Computed values

Crystal; Space group; Case; Functional; Remark; Result
zinc-blende AsGa; F-43m; copper–oxygen complex (Cu_Ga–O_As), charge -1, C3v symmetry, local vibrational mode: the only one, 2-fold degenerate; r²SCAN; -; "share of the mode's kinetic energy (on the defect's O) 0.92; share of the mode's kinetic energy (on a Ga 2.01 Å from the defect's O, the highest in share of 3 such) 0.02; share of the mode's kinetic energy (on a Ga 2.01 Å from the defect's O, the 2nd highest in share of 3 such) 0.02; share of the mode's kinetic energy (on a Ga 2.01 Å from the defect's O, the 3rd highest in share of 3 such) 0.02"
zinc-blende InP; F-43m; Be on In's site next to Mg on In's site, charge 0, Cs symmetry, local vibrational mode: the 11th highest of 11 found about its light atoms, in a phonon gap; r²SCAN; "the defect has a further local mode, which wasn't calculated; further local modes may be missing"; "share of the mode's kinetic energy (on the defect's Mg) 0.23; share of the mode's kinetic energy (on a P 2.47 Å from the defect's Mg, the higher in share of 2 such) 0.13; share of the mode's kinetic energy (on a P 2.47 Å from the defect's Mg, the lower in share of 2 such) 0.12; share of the mode's kinetic energy (on a nearby In, the highest in share of 3 such) 0.08; share of the mode's kinetic energy (on a nearby In, the 2nd highest in share of 3 such) 0.08; share of the mode's kinetic energy (on a nearby In, the 3rd highest in share of 3 such) 0.07"
HfO2; Pca21; La on Hf's site next to N on O's site, charge +2, at a 3-fold site of O, C1 symmetry, local vibrational mode: the only one, mainly a stretch of O-N; r²SCAN; -; "share of the mode's kinetic energy (on the defect's N) 0.59; share of the mode's kinetic energy (on an O 1.45 Å from the defect's N) 0.32; share of the mode's kinetic energy (on an O 1.48 Å from the defect's N) 0.08"
wurtzite GaN; P63mc; As on N's site next to P on N's site, charge 0, C1 symmetry, local vibrational mode: the 2nd highest of 3, in a phonon gap; r²SCAN; -; "share of the mode's kinetic energy (on the defect's P) 0.74; share of the mode's kinetic energy (on a Ga 2.21 Å from the defect's P) 0.10; share of the mode's kinetic energy (on a Ga 2.20 Å from the defect's P) 0.10; angle of the motion from the c axis (for the defect's P) 33 degrees"
HfO4Zr; Pc; carbon–tantalum complex (C_O–Ta_Hf), polar orthorhombic phase, Hf and Zr in alternate (001) planes, charge +3, at a 3-fold site of O, C1 symmetry, local vibrational mode: the only one; r²SCAN; -; "share of the mode's kinetic energy (on the defect's C) 0.81; share of the mode's kinetic energy (on an O 1.49 Å from the defect's C) 0.09; share of the mode's kinetic energy (on an O 1.51 Å from the defect's C) 0.05"
B4 OZn; -; gallium–sodium complex (Ga_Zn–Na_Zn), charge 0, C1 symmetry, local vibrational mode: the 2nd highest of 3 found about its light atoms, mostly of atoms other than the defect's Na; r²SCAN; "the defect has a further local mode, which wasn't calculated; may lie within the host's longitudinal optical band"; "share of the mode's kinetic energy (on a nearby O, the higher in share of 2 such) 0.21; share of the mode's kinetic energy (on an O 2.17 Å from the defect's Na) 0.17; share of the mode's kinetic energy (on an O 2.16 Å from the defect's Na) 0.12; share of the mode's kinetic energy (on an O 2.19 Å from the defect's Na) 0.07; share of the mode's kinetic energy (on a nearby O, the lower in share of 2 such) 0.06; share of the mode's kinetic energy (on a nearby Ga) 0.04"
hexagonal La2O3; P-3m1; silicon–vacancy complex (Si_La–Vac_La), charge -2, C1 but nearly Cs symmetry, local vibrational mode: the 3rd highest of 5; r²SCAN; -; "share of the mode's kinetic energy (on the defect's Si) 0.45; share of the mode's kinetic energy (on an O 1.67 Å from the defect's Si, the higher in share of 2 such) 0.31; share of the mode's kinetic energy (on an O 1.67 Å from the defect's Si, the lower in share of 2 such) 0.18; share of the mode's kinetic energy (on an O 1.65 Å from the defect's Si) 0.03; angle of the motion from the c axis (for the defect's Si) 86 degrees"